First-principles data

PtIrSi (space group P4/nmm), on the lattice of PtNiSi by GGA-PBEsol → DOS near EF (about ±0.2 eV) 0.420 states/eV per atom, polarization-averaged intraband plasma energy 5.540 eV, ħω_p,ab 5.914 eV, intraband plasma energy for polarisation parallel to the c axis 4.703 eV, direction-averaged ρλ 9.960 10⁻¹⁶ Ω m², in-plane ρ0 × λ (⊥ c) 8.962 10⁻¹⁶ Ω m²
IrAg2CuAl4 (space group P3m1), +1.6% uniaxial strain along [11-20] by r2SCAN+rVV10+SOC → DOS near EF (about ±0.2 eV) 0.228 states/eV per atom
VCuRh2 (space group Fm-3m) by HSE → DOS near EF (about ±0.2 eV) 0.221 states/eV per atom, Fermi-surface average of vF 3.879 10⁵ m/s
Cu4P (space group I4/m) by GGA-PBEsol → DOS near EF (about ±0.2 eV) 0.293 states/eV per atom
scandium monosulphide (ScS) (space group P-6m2) by r²SCAN → DOS near EF (about ±0.2 eV) 1.351 states/eV per atom, Fermi-surface average of vF 2.214 10⁵ m/s, polarization-averaged intraband plasma energy 3.832 eV, ħω_p,ab 3.986 eV, intraband plasma energy for polarisation parallel to the c axis 3.502 eV, direction-averaged ρλ 9.494 10⁻¹⁶ Ω m²
SnAu2MgSr (space group I-4m2) by optB86b-vdW → DOS near EF (about ±0.2 eV) 0.546 states/eV per atom
SnZn2Sc2 (space group Cmmm) by HSE03 → DOS near EF (about ±0.2 eV) 0.702 states/eV per atom
Au3BaSi (space group R3m) by r2SCAN+D4 → DOS near EF (about ±0.2 eV) 0.296 states/eV per atom
AuIn2 (space group P4/mmm) by AM05 → DOS near EF (about ±0.2 eV) 0.335 states/eV per atom
Au8WHf (space group Cmmm) by rev-vdW-DF2 → DOS near EF (about ±0.2 eV) 0.523 states/eV per atom
AlB2-type titanium diboride, uniaxially strained by -2.25% along [11-20], zero transverse strain by HSE → DOS near EF (about ±0.2 eV) 0.098 states/eV per atom, E(ε) − E(0) 9.692 meV per atom, longitudinal stress in uniaxial tension (+) or compression (−) -16.86 GPa
dimagnesium stannide (Mg2Sn) (space group P63/mmc), in the Mg2Ga lattice by LDA (remark: doubtful) → DOS near EF (about ±0.2 eV) 0.342 states/eV per atom